Calculated properties

melt-quenched amorphous InGaZnO4 (quench rate 3 K/ps), O atom (bonded to 2 In and 1 Ga at 1.85 to 2.13 Å), quenched structure 2, no defects by HSE06 on r2SCAN geometries (remark: such values missed their lab check; a learned potential made the glass) → ¹⁷O QCC (C_Q) 6.22 MHz